- YPt7Al4 (I4/mmm, no. 139): DFT-r2SCAN formation energy -1.1 eV/atom
- Fe6SnSb (P-6m2): DFT-r2SCAN formation energy 0.1 eV/atom
- ZrV3O9 (Cc): r²SCAN+U formation energy -2.7 eV/atom
- GaHf2O4 (Pm, no. 6): DFT-r2SCAN formation energy -3.2 eV/atom
- In3Ti2N5 (P3, no. 143): DFT-r2SCAN formation energy -0.8 eV/atom
- Be3P2 (P4_2/nmc, no. 137): DFT-r2SCAN formation energy -0.3 eV/atom
- Mo2Se5 (P1, no. 1): r²SCAN+rVV10 formation energy -0.6 eV/atom
- ZrWO5 (P-1): r²SCAN+rVV10 formation energy -2.9 eV/atom
- V3As2Se3 (Pm, no. 6): r²SCAN+rVV10 formation energy -0.8 eV/atom
- AlTiSe3 (P2_12_12_1, no. 19): r²SCAN+U+rVV10 formation energy -1.1 eV/atom
- ZrMnBe2B2 (P-3m1, no. 164): DFT-r2SCAN formation energy -0.4 eV/atom
- AlZr2Se6 (P2_1/m, no. 11): r²SCAN+rVV10 formation energy -1.3 eV/atom
- CoBe4Al (F-43m, no. 216): DFT-r2SCAN formation energy -0.3 eV/atom
- Mn4NiIr (P4/mmm): DFT-r2SCAN formation energy -0.3 eV/atom
- Y3Pt4Ge4 (Immm, no. 71): DFT-r2SCAN formation energy -1.1 eV/atom
- YNbO4 (P2/c): DFT-r2SCAN formation energy -3.5 eV/atom